Computed values

According to r²SCAN+rVV10, Pca21 Al:ZrO2 (12.5% Al on the cation sublattice, 3.12% compensating V_O on the O sublattice, dopants filling adjacent (001) cation planes in sequence) (σ = 0, Zr28Al4O62 cell, uniform +P → tetragonal → −P switching) (remark: not checked against measurements; the polar phase is strongly distorted; the reversed state isn't stable) has a barrier height to the tetragonal (t) phase of 7.6 meV per formula unit.
According to r²SCAN+rVV10, polar orthorhombic (Pca21) ZrO2 with Y on 12.5% of the cation sites and compensating vacancies on 3.12% of the O sites ((111) film at 0% biaxial strain, one quasi-random Zr28Y4O62 cell, uniform polarization reversal through the tetragonal structure) (remark: not checked against measurements; a more distorted form of the stress-free polar phase is lower; the reversed state isn't stable) has a barrier height to the tetragonal (t) phase of 5.4 meV per formula unit.